Within rev-vdW-DF2, the band of the Si-O stretch of O bonded to Hf and Si (mixed with the C-C stretch of CH3 bonded to C; one mode per cell) at the reacting site after the step O-H* + Hf(NEt2)4 → O-Hf(NEt2)3* + HNEt2 on α-cristobalite SiO2(101) with 4.9 single silanols per nm² (1.6 nm² cell) (remark: such values missed their lab check in r2SCAN+rVV10; the product may have lower forms) is found to have a harmonic wavenumber of 1034 cm-1.